First-principles data

According to r²SCAN, Fe5Co2 [R-3m] has an E_form of -0.15 eV per atom.

At the r2SCAN+rVV10 level, Ta2GeTe [P-6m2] shows an E_form of -0.12 eV per atom.

According to r²SCAN, lutetium gallium oxide (LuGaO3) [R-3] has an E_form of -2.88 eV per atom.

At the r²SCAN level, copper scandium oxide [Pna21] shows an E_form of -2.29 eV per atom.

At the r²SCAN level, Tl2Ag2HgZn3As4Se12 [C2] shows an E_form of -0.39 eV per atom.

At the r2SCAN+rVV10 level, CdBi2 intermetallic [P-3m1] shows an E_form of 0.09 eV per atom.

At the r²SCAN level, scandium nitride (Sc31N32) [Pm-3m] shows an E_form of -2.06 eV per atom.

According to r2SCAN+rVV10, BIT [Aea2] has an E_form of -2.36 eV per atom.

According to r²SCAN, Pt5SbSe3 [Pc] has an E_form of -0.35 eV per atom.

According to r²SCAN, potassium zinc nitride (KZnN) [P63/mmc] has an E_form of -0.03 eV per atom.

According to r2SCAN+rVV10, In5Bi3 intermetallic [I4/mcm] has an E_form of 0.02 eV per atom.

According to r²SCAN, ZrBeGe [P63/mmc] has an E_form of -0.71 eV per atom.